r²SCAN run on intermetallic TiPd₃Zn₂ (space group P4/mmm, #123), neutral vacant titanium site (VTi), 24-atom cell finished: mean density of states in a window of roughly ±0.4 eV centred on EF = 0.469 states/eV per atom, spin polarization P close to the Fermi level = 10.40 %, net spin magnetic moment per cell = 2.009 μ_B, maximum local spin moment = 0.642 μ_B
HSE run on TiCr₃Te₈ (titanium chromium telluride) (space group R3̄m, #166), 2D form, 2 layers finished: magnetization M = 0.65 μ_B/atom